Calculations on 6H-ZnS (No. 186) (under biaxial strain of -4.5% in the (0001) plane) with PBE+D3(BJ)+U yield a reciprocal of the direction-averaged inverse hole effective mass of 0.467 mₑ. Experimentally, unstrained ZnS (phase not stated) has a hole mass of 0.57 m_e (average weighted mass).